* rhombohedral Hg₆AgF₁₂ in No. 148: DFT-r2SCAN unscreened Drude plasma frequency ħω_p 2.40 eV, energy of the lowest-lying plasmon 1.41 eV, transparency bandwidth above the plasmon resonance 2.99 eV, solar absorptance at zero transmittance 76 %, fraction of daylight transmitted by a 10-nm-thick film 96 %, bandwidth of hyperbolic dispersion 0.00 eV
* monoclinic Ga₂Zn₄Hf₃ in No. 12: DFT-r2SCAN unscreened Drude plasma frequency ħω_p 4.14 eV, lowest bare plasma energy over all polarisations 3.44 eV, energy of the lowest-lying plasmon 15.90 eV, solar absorptance at zero transmittance 49 %, fraction of daylight transmitted by a 10-nm-thick film 26 %, bandwidth of hyperbolic dispersion 0.00 eV
* monoclinic Al₂Ga₃Ag in No. 12: DFT-r2SCAN unscreened Drude plasma frequency ħω_p 7.26 eV, lowest bare plasma energy over all polarisations 6.52 eV, energy of the lowest-lying plasmon 13.78 eV, Q_LSP (−ε′/ε″) at 633 nm 1.8, solar absorptance at zero transmittance 13 %, fraction of daylight transmitted by a 10-nm-thick film 10 %
* orthorhombic InRuLa₂ in No. 63: DFT-r2SCAN unscreened Drude plasma frequency ħω_p 3.09 eV, lowest bare plasma energy over all polarisations 1.78 eV, energy of the lowest-lying plasmon 11.80 eV, solar absorptance at zero transmittance 45 %, fraction of daylight transmitted by a 10-nm-thick film 23 %, bandwidth of hyperbolic dispersion 0.00 eV